{"formula": "BHOC(CH₃)(CHC(CH₃)(O))* → BOC(CH₃)(CHC(CH₃)(O))* + H* on Ru(101̄5)", "xc": "RPBE//rev-vdW-DF2", "remark": "not checked against measurements", "reaction energy E_rxn, non-interacting separate adsorbates [eV]": -0.59}
{"formula": "HBr* → Br* + H* on Mo(110)", "xc": "r2SCAN+rVV10//rev-vdW-DF2", "remark": "not checked against measurements", "reaction energy E_rxn, non-interacting separate adsorbates [eV]": -2.78}